Computed values

compound & space group & case & functional & remark & result \\
\hline
Ag1 Au1 Te4 & P2/c & (102)-oriented surface, 2 Te termination above AgAu & r²SCAN+rVV10 & - & work function 5.2 eV \\
Ca2Al2O5 & Fmmm & N on O's site, site 16n at 0.22 0 0.11 & r²SCAN with HSE06 band edges & - & unpaired electrons (charge +1) 2; unpaired electrons (charge 0) 1; unpaired electrons (charge -1) 0.00 \\
Ba3 P3 Sn1 & P2_1/c & self-trapped hole & r²SCAN+rVV10 & no self-trapped carrier was found & trapping energy 0.00 eV \\
Cu2 Hg1 S1 Sn1 Te3 & Cm & neutral Cu vacancy, Cu-rich growth conditions & r²SCAN+rVV10 & - & formation energy 0.4 eV \\
Ga1 P1 & - & diffusion of interstitial Ge, charge state +2 & CCSD(T) embedded in RPA+ & The region's orbitals weren't clearly set apart from the rest in both structures, so the two regions may not be alike & migration barrier (in all three dimensions) 1.27 eV \\
Ba2Nb5O9 & P4/mmm & Ba and Nb on each other's sites, charge: 0 & r2SCAN meta-GGA & - & energy to exchange two nearby atoms 7.74 eV \\
Br2 Zn1 & I4_1/acd & Zn-site Cu, at the chemical potential limit most favorable to the defect & r²SCAN+rVV10 with HSE06 band edges & - & formation energy with Fermi level in mid gap 1.17 eV \\
Ag2 Ba1 Cu1 O8 V2 & P-1 & (001)-oriented surface, half a plane of Cu termination above O, O, Ag, O, V, O and Ba, from the bulk band edges & HSE06 hybrid DFT & - & electron affinity 3.6 eV \\
B3 F1 Mg5 O9 & Pnma & B-site Si, Wyckoff 8d, x = 0.07, y = 0.58, z = 0.04, optimal growth conditions for forming this defect & r²SCAN with HSE06 band edges & - & formation energy with Fermi level at valence band top (charge +1) -2.90 eV; formation energy with Fermi level at valence band top (charge 0) 2.91 eV; formation energy with Fermi level at valence band top (charge -1) 7.71 eV \\
corundum (Al2O3) & - & O-O pair (O_i–O_i) & HSE06 hybrid DFT & - & metastable transition level above valence band (0/-1) 4.63 eV; metastable transition level below conduction band (0/-1) 3.47 eV; metastable transition level above valence band (-1/-2) 3.49 eV; metastable transition level below conduction band (-1/-2) 4.61 eV; metastable transition level above valence band (-2/-3) 5.13 eV; metastable transition level below conduction band (-2/-3) 2.97 eV \\
Ag2 Si2 Sr1 & I4/mmm & (101)-oriented surface, half a plane of Sr termination above Ag & r2SCAN meta-GGA & - & surface energy 1.0 J/m2 \\
KAsOF4 & P21/c & (11-1) surface, ending in F (out of 3 F) over 2 F (out of 3 F) and O, from the bulk band edges & r2SCAN meta-GGA & - & ionization potential 8.7 eV \\
alpha-IrSn4 & - & dilute Pd solute & r2SCAN meta-GGA & it replaces Ir & heat of solution at saturation 0.32 eV; change of volume 3.4 Å³ per solute atom \\
La1 O6 Rh1 Sr3 & R-3c & (01-12)-oriented surface, half a plane of SrLa termination above O & r2SCAN meta-GGA & The ionisation energy lies outside the usual range, so it may be wrong & outer atoms move out from slab middle (Sr) -0.20 Å; outer atoms move out from slab middle (La) 0.02 Å \\
Al1 In2 N3 & Cmc2_1 & N-on-In antisite defect, chemical potential limit: equilibrium with host decomposition phases & r²SCAN with HSE06 band edges & - & formation energy with Fermi level at valence band top (charge +2) 4.68 eV; formation energy with Fermi level at valence band top (charge +1) 5.81 eV; formation energy with Fermi level at valence band top (charge 0) 6.77 eV; formation energy with Fermi level at valence band top (charge -1) 9.07 eV \\
Ca1 S4 Y2 & Pnma & Ca-site Li, at the chemical potential limit most favorable to the defect & r²SCAN with HSE06 band edges & further charges may be stable & formation energy with Fermi level in mid gap 0.51 eV \\
Al1 N1 & - & diffusion of interstitial Au, charge state -1 & r2SCAN meta-GGA & - & migration barrier (within the (0 0 1) plane) 0.47 eV; upper bound on the migration barrier (in all three dimensions) 1.94 eV \\
orthorhombic MgSiN2 & Pna21 & - & r2SCAN meta-GGA & - & volume 11 Å³/atom \\
Ge4 S3 Se1 & P-1 & (1-12)-oriented surface, SeS termination above 2 S, from the bulk band edges & HSE06 hybrid DFT & - & electron affinity 3.9 eV \\
Cu0.5Ag0.5AlSe2 & I-42d & random alloy & r2SCAN meta-GGA & - & volume 23 Å³/atom \\
stannite-type Ag2FeSnS4 & - & (110)-oriented surface, FeSnS2 termination above Ag2S2 and, on the other side, Ag2S2 termination above FeSnS2 & r2SCAN meta-GGA & - & mean surface energy 0.43 J/m²; filled surface states above valence top 0.19 eV; empty surface states below conduction bottom 0.30 eV; mean tensile surface stress averaged over directions 0.4 N/m \\
quartz (SiO2) & P3_221 & Mg-Cu pair (Mg_Si–Cu_i) & HSE06 hybrid DFT & Mg_Si–Cu_i(+1) can rearrange into a lower defect; Mg_Si–Cu_i(0) can rearrange into a lower defect; Mg_Si–Cu_i can rearrange into a lower defect & transition level above valence band (+1/0) 1.17 eV; transition level below conduction band (+1/0) 6.61 eV \\
MgGa2V3O8 & C2/m & (110) surface, ending in Ga over 4 O, from the bulk band edges & HSE06 hybrid DFT & - & electron affinity 3.8 eV \\
Ba4 O3 & P-43m & O-site Cl & r²SCAN+rVV10 with HSE06 band edges & - & zero phonon line (hole capture at charge -1) 0.29 eV; relaxation energy (hole capture at charge -1) 0.09 eV; emission peak if radiative (hole capture at charge -1) 0.19 eV; emission width at 300 K (hole capture at charge -1) 0.16 eV \\